Calculated properties

* Sr5CaS6 (C2/m): r2SCAN+rVV10 first moment of the normalized strontium partial phonon density of states 125 1/cm, first moment of the normalized calcium partial phonon density of states 169 1/cm, first moment of the normalized sulfur partial phonon density of states 206 1/cm
* monoclinic Ba₂Fe₂Ti₄O₁₃ (C2/m, monoclinic): r2SCAN+U convex hull distance ΔE_hull 7 meV per atom, density ρ 4.85 g/cc